the aqueous cleavage of the Si-Br bond of SiH(SiH3)2-Br (a cluster model of silicon after a halogen's etch) by HF2⁻, 3 further explicit waters, etchant at 1 mol/L, associative path
functional: LC-ωPBE-D3(BJ)/SMD//B3LYP-D4
remark: this method missed its lab check
ΔG(separated reactants → reactant complex) at 25 °C: 25.8 kJ/mol
G(adduct intermediate) − G(separated reactants) at 25 °C: -6.5 kJ/mol
ΔG(isolated reactants → transition state 2) for cleavage of the Si–Br bond at 25 °C: 60.4 kJ/mol
G_rel of the product complex (25 °C, reference: infinitely separated reactants): -30.1 kJ/mol

gas-phase reaction Sn(iPr)Cl3 → SnCl3 + iPr
functional: a collision-limit estimate on ωB97M-V//PBE0-D3(BJ)
remark: not checked against measurements
maximum possible log10 k∞ at 200 °C, k∞ in s⁻¹: -8.9
maximum possible log10 k∞ at 300 °C, k∞ in s⁻¹: -3.9
maximum possible log10 k∞ at 400 °C, k∞ in s⁻¹: -0.4

CHCHCHC* on Si-terminated CoSi2(111)
functional: rev-vdW-DF2
d_min(C–Si), adsorbate C to surface Si: 1.84 angstrom
d_min(C–Co), adsorbate C to surface Co: 1.88 angstrom
largest C-C bond length inside the adsorbate: 1.40 angstrom
d_max(C-H) within the adsorbate: 1.10 angstrom

α-cristobalite SiO2(101) surface with a single-silanol density of 4.9 nm⁻², reaction O-MoCl4* + iPrOH → O-MoCl3(OiPr)* + HCl (co-reactant's ligand exchange; following O-H* + MoCl5 → O-MoCl4* + HCl; the grafted Mo is bonded to one O of the surface), 1.63 nm² surface cell
functional: RPBE//r2SCAN+rVV10
remark: not checked against measurements
pre-reaction adsorption energy, negative when bound: -0.03 eV
energy of the separated products relative to the separated reactants: 0.42 eV
energy change from the separated reactants to the separated products, at the energetically preferred site found: 0.11 eV
reaction energy to the adsorbed product state, referenced to the separated reactants, before desorption: 0.76 eV
desorption energy of the gas-phase product: -0.34 eV

a-In–Ga–Zn–O with cation ratio In:Ga:Zn = 3:1:2, O atom (bonded to 2 In and 1 Ga at 1.83 to 2.22 Å), defect-free, melt-quenched sample 2
functional: DFT-r2SCAN
remark: such values missed their lab check; a learned potential made the glass
C_Q(¹⁷O): 4.61 MHz
EFG asymmetry parameter η: 0.55

polar orthorhombic (Pca21) HfO2 with Y on 6.25% of the cation sites and Nb on 6.25% of the cation sites, cell relaxed to zero stress, single Hf28Y2Nb2O64 SQS, all units switched together via the tetragonal structure
functional: r2SCAN+rVV10
remark: this method missed its lab check; real films switch at far lower fields
E_c,int from the path's maximum slope, forward direction: 17.3 MV/cm
homogeneous-switching coercive field from the path's steepest slope, backward: 16.6 MV/cm

wurtzite ZnO (space group P63mc), Cu on Zn's site next to a vacancy of Zn, charge +1, spin 2, about C1 symmetry, nucleus: O with 3 Zn at 1.90 to 1.91 Å, 3.77 Å from the atom with the most spin
functional: DD-PBE0 on HSE06 geometries
remark: the ground state is unsure; sensitive to the k-mesh
isotropic ¹⁷O HFCC: -3.00 MHz
anisotropic ¹⁷O hyperfine coupling constant b (A∥ = a + 2b): -3.17 MHz
C_Q(¹⁷O): 2.02 MHz
Voronoi atomic spin population ρ: 0.079 electrons

the gas-phase reaction Mo(OEt)6 + H2O → Mo(OH)(OEt)5 + EtOH
functional: transition-state theory on r2SCAN-D4//PBE0-D3(BJ)
remark: not checked against measurements; the barrier from the reactants' complex may be much higher
log10 of the effective first-order rate constant in s⁻¹ for 100 Pa of coreactant at 200 °C: -4.5
log10 of the effective first-order rate constant in s⁻¹ for 100 Pa of coreactant at 300 °C: -3.4
log10 of the effective first-order rate constant in s⁻¹ for 100 Pa of coreactant at 400 °C: -2.7

reaction N2H4* → NH2NH* + H* on Ru(0001) precovered with 0.6 cymene per nm², 1.59 nm² cell, cymene: p-cymene
functional: r2SCAN+rVV10//rev-vdW-DF2
remark: the same calculation in rev-vdW-DF2 missed its lab check on clean surfaces' barriers
activation energy from the adsorbed reactant: 0.92 eV
activation barrier for the back reaction starting from separately adsorbed products: 1.78 eV

NiAl (space group Pm-3m), step along [011] on the Al-ended (100) surface, unreconstructed, one layer high, from the vicinal (5 -1 1) surface with terraces 10.1 Å wide, second lowest-energy edge termination in PBEsol at midway chemical potentials, whose least coordinated atom is Al with 6 neighbours, stoichiometric, for the Al atom with 10 neighbours within 2.98 Å
functional: DFT-PBEsol
atomic shift from the bulk-truncated position perpendicular to the vicinal plane (positive toward the vacuum): 0.12 angstrom
average bond length change relative to bulk: 0.9 %

baddeleyite-type HfO2, pair made of hafnium-site strontium and oxygen-site carbon, charge -2, at a 3-fold site of O, C1 symmetry, local vibrational mode: the only one, an asymmetric Hf-C-Hf stretch
functional: RPBE at r2SCAN's lattice
remark: its lab check passed, but had no case like this
wave number within the harmonic approximation: 867 1/cm

monoclinic Ga2O3, pair made of gallium-site silicon and oxygen-site nitrogen, charge 0, on the O site with 4 Ga at 1.87 to 2.07 Å and the Ga site with 4 O at 1.84 to 1.87 Å, atom: N with 1 Si at 1.70 Å and 3 Ga at 1.98 to 2.05 Å, part of the defect
functional: HSE06 ΔSCF on r2SCAN geometries
remark: such values missed their lab check
N 1s core-level binding energy shift relative to substitutional N on the O site in charge state -1: 0.67 eV

Si_Ru substitution at the Σ3 (112)[1-10] STGB in CsCl-type RuAl, solute concentration per unit boundary area: 4.59 nm⁻²
functional: LAK + Landauer transport
remark: the same calculation in r2SCAN missed its lab check on pure metals' clean boundaries; the solute changed the boundary's structure; may not be converged
solute contribution to the specific grain boundary resistance: 1.27 fΩ m²
Sharvin-corrected specific resistance: 1.97 fΩ m²
average reflection probability R: 72.9 %
area-normalized Landauer conductance: 0.3698 ×10¹⁵ S/m²

gaseous SnCl4(NCMe), name: (acetonitrile)tetrachlorotin
functional: ωB97M-V//ωB97X-D3(BJ)
Cl 3p component of the MO emptied upon vertical ionization: 99 %
r_rms (ionized orbital, vertical ionization): 1.9 angstrom

orthorhombic Pd2 Zn1 (space group Pnma, No. 62), r2SCAN-relaxed structure, b < a < c
functional: r2SCAN + SOC + Boltzmann transport with a constant mean free path
remark: not checked against measurements
transverse ordinary magnetoresistance Δρ/ρ_0 (three-axis mean, B × mean free path = 100 T·nm): 3.1 %
transverse ordinary magnetoresistance Δρ/ρ_0 (three-axis mean, B × mean free path = 1000 T·nm): 57 %
orbital Δρ_∥/ρ_0 averaged over three axes at Bℓ = 100 T·nm: 0.79 %
orbital Δρ_∥/ρ_0 averaged over three axes at Bℓ = 1000 T·nm: 12 %

gas-phase reaction e + TiH2F2 → TiHF2 + H⁺ + 2e
functional: r2SCAN-D4//ωB97X-D3(BJ)
remark: not checked against measurements
0 K thermochemical threshold energy: 16.14 eV

In-Ga-O in the amorphous phase (In:Ga at. ratio 1:1), In atom (bonded to 6 O; 3.47 Å from the defect) at interstitial H (charge -1; as H on metal; nearest metals In at 1.8 Å, Ga at 2.3 Å, Ga at 2.9 Å, In at 3.0 Å and Ga at 3.2 Å)
functional: DFT-r2SCAN
remark: such values missed their lab check, which had only other elements; a learned potential made the glass; usually not the lowest form at this charge
¹¹⁵In quadrupolar coupling constant C_Q: -196 MHz
EFG asymmetry parameter η: 0.31

SiH3Cl adsorbate on the silicon-terminated (111) face of TiSi2 in the C54 structure
functional: RPBE//rev-vdW-DF2
remark: the same calculation in rev-vdW-DF2 missed its lab check; a pose with a barely broken bond is lower; some starts fell apart, so it may be short-lived
chemisorption or physisorption energy (negative if bound): 0.14 eV
formation energy relative to SiH4(g), HCl(g) and H2(g): -0.54 eV

bare Pt(111) following chlorine adsorption, 5.0 × 10¹⁴ cm⁻² Cl added, 0.80 nm² surface cell
functional: r2SCAN+rVV10
remark: r2SCAN+rVV10's magnetism here may be an artefact; this method missed its lab check on level shifts
E_vac − E_F: 5.61 eV
shift in work function (ΔΦ) caused by the surface modification: -0.18 eV

HF/HCl-induced Si–O scission in Si(OH)3-OSiH3 (a cluster mimicking SiO2) in aqueous medium, microsolvated by 3 additional H2O, c(preassociated etchant) = 1 mol/L, competing associative path, not the lowest path found
functional: DLPNO-CCSD(T)/CBS//B3LYP-D4 plus ωB97M-V/SMD solvation
remark: this method missed its lab check
maximum Gibbs energy rise from the reactants or any minimum to a later transition state at 25 °C: 67.3 kJ/mol

adsorbed CH3 on Al/Ir-terminated IrAl(110)
functional: rev-vdW-DF2
remark: this method missed its lab check on binding energies
Gibbs free energy change on adsorption (harmonic) at 200 °C and 10 Pa: -0.86 eV
Gibbs free energy change on adsorption (harmonic) at 300 °C and 10 Pa: -0.64 eV
Gibbs free energy change on adsorption (harmonic) at 400 °C and 10 Pa: -0.42 eV

a-In–Ga–Zn–O with cation ratio In:Ga:Zn = 2:1:1, O atom (bonded to 2 In and 2 Zn; 2.43 Å from the defect) at interstitial H (charge -1; as H on metal; nearest metals Zn at 1.7 Å, In at 2.0 Å, Ga at 2.7 Å, In at 3.2 Å and In at 3.3 Å)
functional: DFT-r2SCAN
remark: not checked against measurements; a learned potential made the glass; usually not the lowest form at this charge; without the cell's charged background, about 0.2 eV higher per unit of positive charge; with the core hole its sign may differ
initial-state O 1s core-level binding energy shift relative to the O average in the defect-free film: -0.37 eV
initial-state O 1s core-level binding energy shift relative to the same atom in the defect-free structure: -0.26 eV

breakdown of CH2CCC already adsorbed on Co/Si-terminated CoSi(100) into CH2C* and C2*
functional: r2SCAN+rVV10//rev-vdW-DF2
remark: not checked against measurements; the slab's lower magnetic state isn't used
Δ_rE for separately adsorbed species: 0.55 eV

Ni(iPr-amd)2 adsorbed on Ni/Si-terminated NiSi(111) precovered with 2.6 H per nm², 1.54 nm² cell, iPr-amd: N,N'-diisopropylacetamidinate
functional: rev-vdW-DF2
remark: the surface itself rearranges; the layer rearranges into a higher form than its reference, and a lower one may exist
d_min(Ni–Si), adsorbate Ni to surface Si: 2.23 angstrom
shortest Ni-Ni bond length at the adsorbate/surface interface: 2.66 angstrom
d_min(N–Ni), adsorbate N to surface Ni: 2.04 angstrom
d_min(N–Si), adsorbate N to surface Si: 1.82 angstrom
largest C-C bond length inside the adsorbate: 1.54 angstrom
d_max(Ni-N) within the adsorbate: 2.06 angstrom

Rh (space group Fm-3m)
functional: PBEsol on rescaled r2SCAN geometries
remark: not checked against measurements
area-normalized bulk ballistic conductance G_bal/A along [100] at room temperature: 2.39 ×10¹⁵ S/m²

triclinic ordered GeSe0.75S0.25 (space group P-1, No. 2), carbon at an interstitial site, ordered alloy
functional: r2SCAN+rVV10 with HSE06 band edges
remark: a lower state may be missing; a charge may not be stable
(2-/-) charge transition level above the VBM: 0.54 eV
(2-/-) charge transition level below the CBM: 0.92 eV

TaN(001)/amorphous HfO2/TaN(001), model's 51 O atoms bonded to three Hf in the amorphous HfO2 in a stack
functional: PBEsol on r2SCAN geometries
remark: atoms' shifts narrowly missed their lab check; one small model of the interface; the shift's zero is unsure by a few tenths of an eV
average initial-state O 1s chemical shift referenced to the mean peak position in amorphous HfO2 between 3 and 5.5 Å from the metal: -0.12 eV
min. initial-state O 1s BE shift vs. the mean BE in a-HfO2, 3–5.5 Å from the metal: -0.61 eV
highest oxygen 1s core-level binding-energy shift (initial state) from the average over the amorphous HfO2 region 3 to 5.5 Å from the metal: 0.33 eV

bare W(110) slab, reaction HfCp(NMe2)3 → C11H22HfN3* + H* (by C-H scission; HfCp(NMe2)3 = (cyclopentadienyl)tris(dimethylamido)hafnium) at a full inhibitor layer of trimethoxy(phenyl)silane (bound by SiPh(OMe)3 → SiC9H13O3* + ½ H2; 1.3 per nm²), less one molecule per cell,, 1.48 nm² supercell, gas pressure 10 Pa
functional: transition-state theory on optB88-vdW//r2SCAN+rVV10
remark: not checked against measurements; an unconfirmed saddle; with estimated vibrations
Arrhenius activation energy referenced to the adsorbed state at 250 °C: 0.55 eV
decadic logarithm of the rate coefficient in s⁻¹ for reaction out of the adsorbed state at 250 °C: 7.8
log10 of the probability of reaction per gas-surface collision at 250 °C: -0.4

Al2O3(0001) (α phase, clean surface), ordered monolayer of the amine C18H39N (R-NH2 → RNH2*, R = octadecyl), 1-molecule cell, 5.11 molecules/nm²
functional: rev-vdW-DF2
remark: this kind of calculation missed its lab check; such changes were mostly too negative
work function shift ΔΦ on coating (vacuum-level step, excluding band bending): -3.62 eV

amorphous Si3N4 with 4.3 NH2 and 4.3 NH per nm², reaction N-H* + SiH4 → N-SiH3* + H2, 1.16 nm² cell
functional: optB88-vdW//r2SCAN+rVV10
remark: not checked against measurements; its edge-sharing tetrahedra may be unusually reactive; one patch of a glass that a learned potential made; the slab has a lower form
final-state energy with products adsorbed, relative to reactants at infinite separation: -0.78 eV
reaction energy between isolated reactants and isolated products: -0.67 eV
E_des of the gaseous product: 0.11 eV

RuCl + F⁻ channel of DEA to gaseous RuFCl
functional: B2GP-PLYP-D3(BJ)//ωB97X-D3(BJ)
remark: not checked against measurements
0 K thermochemical threshold energy: 1.48 eV

InAs (F-43m) with S on 6.25% of the As sites (1.1×10²¹ cm⁻³), periodic array of neutral dopants, at the undoped r2SCAN+rVV10 lattice, no spin-orbit coupling
functional: TASK on r2SCAN geometries
remark: not checked against measurements
E_F relative to the CB edge (undoped host, rigid bands, equal number of added electrons): 1.391 eV
D(E_F) for rigid bands of the pure host at matched electron density: 5.5e+21 per eV per cm³